Formula  Space group  Method  Result
SrInI3  Cmcm  r2SCAN+rVV10  hole mass along the a-axis 1.4 m₀; effective mass of holes in the b direction 1.6 m₀; m_h* along c 2.5 m₀
C8H7KO2Se  P21/c, monoclinic  r2SCAN+rVV10  effective mass of holes in the b direction 4.8 m₀; valence-band hole effective mass at an angle of 2° to the reciprocal axis c* 6.6 m₀; hole band mass in a direction inclined at 2° to [100] 9.0 m₀
Bi3OBr7  P3m1, trigonal  r2SCAN+rVV10  in-plane (ab) hole effective mass 1.2 m₀; m_h* along c 1.1 m₀
Ni2PbTl3F9  P-3m1, trigonal  r2SCAN+U  in-plane (ab) hole effective mass 3.4 m₀; m_h* along c 17 m₀
Rb2Cs2OCl2  I4/mmm, tetragonal  r2SCAN+rVV10  in-plane (ab) hole effective mass 0.94 m₀
dehydrated dioptase (CuSiO3)  -  r2SCAN  in-plane (ab) hole effective mass 15 m₀; m_h* along c 9.3 m₀
Rb2TeBr4F2  C2/m, monoclinic  r2SCAN+rVV10  effective mass of holes in the b direction 0.58 m₀; hole effective mass m_h* at 3° from [001] 24 m₀
KLiIn2Br8  I-4m2  r2SCAN+rVV10  in-plane (ab) hole effective mass 6.8 m₀; m_h* along c 1.9 m₀
BePbSiO4  Cm, monoclinic  r2SCAN  effective mass of holes in the b direction 0.75 m₀; valence-band hole effective mass at an angle of 11° to the reciprocal axis c* 2.5 m₀; hole band mass in a direction inclined at 11° to [100] 11 m₀
C12H14N2O4SZn  P-1, triclinic  r2SCAN+rVV10  hole mass along the a-axis 4.5 m₀
SmPm2Li3S6  C2/m, monoclinic  r2SCAN  hole effective mass perpendicular to the ab plane 0.45 m₀; effective mass of holes in the b direction 2.3 m₀; hole mass along the a-axis 2.3 m₀
InBiNa2Br6  R3, rhombohedral  r2SCAN+rVV10  in-plane (ab) hole effective mass 1.2 m₀; m_h* along c 1.3 m₀
Cs2Cu(SeO4)2·4H2O  P21/c, monoclinic  r2SCAN  effective mass of holes in the b direction 11 m₀; hole mass along the a-axis 21 m₀
MnN4H8Cl2  C2/m, monoclinic  r2SCAN+rVV10  valence-band hole effective mass at an angle of 2° to the reciprocal axis c* 19 m₀; effective mass of holes in the b direction 23 m₀
VTaO4  P21/c, monoclinic  r2SCAN+U  hole effective mass m_h* at 16° from [001] 5.2 m₀; effective mass of holes in the b direction 6.7 m₀; hole effective mass at 16° from the a* axis 12 m₀
NpSr2CsO5  Immm, orthorhombic  r2SCAN  effective mass of holes in the b direction 30 m₀
Mn3Cu2O8  C2/m, monoclinic  r2SCAN+U  hole effective mass at 4° from the a* axis 5.4 m₀; effective mass of holes in the b direction 8.1 m₀; hole effective mass m_h* at 4° from [001] 9.2 m₀
TiLa2CaO6  R-3, rhombohedral  r2SCAN  in-plane (ab) hole effective mass 1.9 m₀; m_h* along c 2.2 m₀
RaH2  P63/mmc, hexagonal  r2SCAN  in-plane (ab) hole effective mass 0.49 m₀; m_h* along c 1.6 m₀
C16H18Cl2N2O10Pd  P-1, triclinic  r2SCAN+rVV10  hole mass along the a-axis 1.5 m₀
Sn2KBr5  I4/mcm, tetragonal  r2SCAN+rVV10  in-plane (ab) hole effective mass 2.0 m₀; m_h* along c 1.5 m₀
Ca3K3IO8  R-3m, rhombohedral  r2SCAN  in-plane (ab) hole effective mass 2.0 m₀; m_h* along c 3.7 m₀
C6H12O6  P-1, triclinic  r2SCAN+rVV10  effective hole mass at 19 degrees from the direction perpendicular to the a–c plane 5.7 m₀; hole band mass in a direction inclined at 9° to [100] 14 m₀; valence-band hole effective mass at an angle of 12° to the reciprocal axis c* 38 m₀
C12H17NO2S4  P-1, triclinic  r2SCAN+rVV10  effective hole mass m_h parallel to [110] 4.0 m₀; effective mass of holes at an angle of 11° to [1−10] 8.1 m₀; hole effective mass perpendicular to the ab plane 43 m₀